DFT results

At the DFT-r2SCAN level, Mg<sub>7</sub>Ag<sub>3</sub> in C2/m, No. 12 shows a mean atoms-in-molecules (AIM) basin volume for Mg of 8.3 Å^3 and a mean atoms-in-molecules (AIM) basin volume for Ag of 45.9 Å^3.

At the DFT-r2SCAN level, Au<sub>2</sub>SnAs in R-3m, No. 166 shows a mean atoms-in-molecules (AIM) basin volume for Au of 23.1 Å^3, a mean atoms-in-molecules (AIM) basin volume for Sn of 20.0 Å^3 and a mean atoms-in-molecules (AIM) basin volume for As of 18.5 Å^3.